clean Ru(0001) surface, reaction CCTBA → C12H9Co2O6* + H* (by C-H scission; CCTBA = dicobalt hexacarbonyl tert-butylacetylene), 1.01 nm² periodic slab, gas held at 10 Pa by transition-state theory on optB88-vdW//r2SCAN+rVV10 (remark: r2SCAN+rVV10 missed its lab check on sticking probabilities) => log10 of the backward rate constant (s⁻¹) at 250 °C 6.0, log10 of the probability of reaction per gas-surface collision at 250 °C 0.0